Computed values

a 2-atom Ag cluster on TiN(111), with a full layer of NH in the places of the next N, lowest form found, unreacted with the surface | RPBE (remark: the same calculation in r2SCAN+rVV10 missed its lab check; an idealized termination) | binding energy per atom relative to isolated adatoms (positive = bound): 0.50 eV | binding energy of one atom to the rest of the adsorbed cluster, relative to an isolated adatom (positive if bound): 1.00 eV | E/atom above the bulk metal: 1.18 eV | binding energy per atom relative to free atoms (positive = bound): 0.83 eV